DFT results

compound, symmetry, case, method, density of states within about 0.4 eV of the Fermi level [states/eV per atom]
trigonal MoP, "P3m1, trigonal", "neutral point defect P_i, 36-atom supercell", GGA-PBE, 0.423